Calculated properties

RPBE run on interstitial O at the Σ3 (112)[1-10] symmetric tilt grain boundary in CsCl-type RuAl, solute concentration per unit boundary area: 1.15 nm⁻² (remark: not checked against measurements) finished: segregation energy from the same sort of site in bulk RuAl (negative if bound) (most stable site) = -0.61 eV